compound	symmetry	case	theory	remark	result	experiment
monoclinic C8H18N2S4	No. 12	-	rVV10	-	average volume per atom 11 Å³ per atom	-
alpha-cristobalite-like CO2	-	-	GGA-PBEsol	-	calculated density 3.219 g/cm³; average nearest-neighbor distance ⟨d_NN⟩ 1.374 Å; a-axis lattice constant 4.029 Å; c-axis length 5.596 Å; average distance from the C site to its 4 nearest neighbors 1.396 Å	CO2 (dry ice, Pa-3): density = 1560 kg/m³, or 1.56 g/cm³
tetragonal Hg1 S3 Se2 Zn4	No. 119	-	DD-r2SCANH	-	calculated direct band gap 2.054 eV	-
tetragonal Cr1 Cu2 Ge1 Se4	No. 121	-	GGA-PBEsol	-	magnetic moment per atom 0.5 μB per atom	-
cubic Au1 H6 Rb2 Tl1	No. 225	-	GGA-PBEsol	doubtful	average distance from the Tl site to its 2 nearest neighbors 2.450 Å	-
tetragonal Ag2 Be1 S4 Sn1	No. 121	-	r²SCAN	-	bulk modulus B 67 GPa	-
monoclinic As1 In3 Sb2	No. 8	+0.8% uniaxial strain along [010]	GGA-PBEsol	-	a-axis lattice constant 6.506 Å; unit-cell parameter b 5.746 Å; c-axis length 8.383 Å; calculated density 7.248 g/cm³; average nearest-neighbor distance ⟨d_NN⟩ 2.890 Å; minimum distance from In to its nearest neighbors 2.813 Å	-
orthorhombic Ag5 Pd5 Sn2	No. 47	Pmmm order with 33% unlike pairs	WC	doubtful: it includes the strain energy of another functional's geometry	heat of formation -0.2 eV per atom	-
trigonal Ag3 Sb2 Y1	No. 164	on the lattice of LaAg3Sb2	PBEsol+SOC	-	calculated bandgap 0.0 eV	-
rhombohedral Cl6 Cs1 I1	No. 148	-3% biaxial strain in the (0001) plane	PBEsol+D3(BJ)	-	average volume per atom 26 Å³ per atom	-
monoclinic ordered PdSe0.5S1.5	No. 4	-2.4% biaxial strain in the (001) plane	HSE	-	calculated bandgap 1.3 eV	-
tetragonal Hf1 N1 W1	No. 129	-	r2SCAN+rVV10	-	calculated bandgap 0.0 eV	-
hexagonal Cu2 Se1 Y2	No. 187	-	HSEsol	-	near-Fermi-level density of states (DOS, window half-width ≈ 0.2 eV) 0.421 states/eV per atom	-
MnP-type MoAs	No. 62	-0.75% uniaxial strain along [010]	HSEsol	-	average volume per atom 16 Å³ per atom	-
orthorhombic Cu3 O6 Sc1	No. 65	-1.5% uniaxial strain along [010], other dimensions held	r²SCAN	-	average nearest-neighbor distance ⟨d_NN⟩ 1.885 Å; minimum distance from Cu to its nearest neighbors 1.807 Å; distance from Cu to its farthest first-shell neighbor 1.994 Å	-
orthorhombic La1 O6 Sc3	No. 44	+0.5% biaxial strain in the (010) plane	mBJ	doubtful	electron effective mass 7.27 m_e	-